Compound & Case & Functional & Remark & Result \\
\hline
a-InGaZnO (In:Ga:Zn = 1:2:1) & O atom (bonded to 1 In and 2 Ga; 3.96 Å from the defect) at interstitial H (charge -1; as a hydroxyl; nearest metals In at 2.5 Å, In at 2.6 Å, In at 2.6 Å, Ga at 2.9 Å and In at 3.0 Å) & HSE06 on r2SCAN geometries & such values missed their lab check; a learned potential made the glass; it may ionize in a larger cell; metals trap two of the electrons, and in HSE06 such forms are almost never as stable as charge +1; includes a lasting rearrangement of the glass & oxygen-17 quadrupolar coupling C_Q 4.78 MHz \\
a-InGaZnO4 (low density, 5.24 g/cc) & O atom (bonded to 3 In; 3.81 Å from the defect) at an O vacancy holding one H (charge +1; as H on metal; the missing O was bonded to 1 In, 1 Ga and 1 Zn; nearest metals Zn at 1.9 Å, In at 2.2 Å, Zn at 2.7 Å, Ga at 2.9 Å and In at 3.2 Å) & HSE06 on r2SCAN geometries & such values missed their lab check; a learned potential made the glass & oxygen-17 quadrupolar coupling C_Q 4.95 MHz \\
a-InGaZnO (In:Ga:Zn = 3:1:2) & O atom (bonded to 1 In, 1 Ga and 2 Zn at 1.85 to 2.54 Å), melt-quench model no. 7, without defects & HSE06 on r2SCAN geometries & such values missed their lab check; a learned potential made the glass & oxygen-17 quadrupolar coupling C_Q 3.71 MHz \\
amorphous In-Ga-Zn oxide (In:Ga:Zn = 2:2:1) & O atom (bonded to 1 In, 2 Ga and 1 Zn at 1.94 to 2.36 Å), defect-free, quenched sample 4 & DFT (r2SCAN) & such values missed their lab check; a learned potential made the glass & oxygen-17 quadrupolar coupling C_Q 3.64 MHz; electric field gradient asymmetry parameter 0.44 \\
amorphous In-Ga-Zn oxide (In:Ga:Zn = 5:1:6) & O atom (bonded to 4 In and 1 Ga; to 3 In and 1 Ga without the defect; 3.53 Å from the defect) at interstitial H (charge -1; as a hydroxyl; nearest metals Zn at 2.3 Å, In at 2.6 Å, In at 2.8 Å, Zn at 2.9 Å and In at 2.9 Å) & LAK on r2SCAN geometries & such values missed their lab check; a learned potential made the glass; it may ionize in a larger cell; metals trap two of the electrons, and in HSE06 such forms are almost never as stable as charge +1; the sign means little, as η is near 1 & oxygen-17 quadrupolar coupling C_Q 2.70 MHz \\
amorphous indium-gallium oxide (1:1 In:Ga) & O atom (bonded to 1 In and 2 Ga; 3.87 Å from the defect) at an O vacancy holding one H (charge +1; as H on metal; the missing O was bonded to 1 In and 2 Ga; nearest metals Ga at 1.8 Å, Ga at 2.2 Å, In at 2.5 Å, Ga at 2.8 Å and In at 3.6 Å) & HSE06 on r2SCAN geometries & such values missed their lab check; a learned potential made the glass & oxygen-17 quadrupolar coupling C_Q 4.34 MHz \\
a-InGaZnO (In:Ga:Zn = 1:1:2) & O atom (bonded to 1 In and 3 Zn; 3.43 Å from the defect) at interstitial H (charge -1; as a hydroxyl; nearest metals Ga at 2.3 Å, Zn at 2.4 Å, Zn at 2.5 Å, Zn at 2.5 Å and In at 3.1 Å) & LAK on r2SCAN geometries & such values missed their lab check; a learned potential made the glass; it may ionize in a larger cell; metals trap two of the electrons, and in HSE06 such forms are almost never as stable as charge +1 & oxygen-17 quadrupolar coupling C_Q -1.88 MHz \\
a-InGaZnO (In:Ga:Zn = 3:1:1) & O atom (bonded to 2 In and 1 Zn; 3.41 Å from the defect) at interstitial H (charge +1; as a hydroxyl; nearest metals Ga at 2.5 Å, Zn at 2.6 Å, In at 2.7 Å, In at 2.9 Å and In at 3.1 Å) & DFT (r2SCAN) & such values missed their lab check; a learned potential made the glass & oxygen-17 quadrupolar coupling C_Q 4.58 MHz; electric field gradient asymmetry parameter 0.71 \\